Calculated properties

Within HISS, tetragonal Ta3Tl in P4/mmm (under an applied pressure of 1.5 GPa) (remark: without LO-TO splitting) is found to have a highest phonon wavenumber at q = 0 (without LO–TO splitting) of 194 1/cm.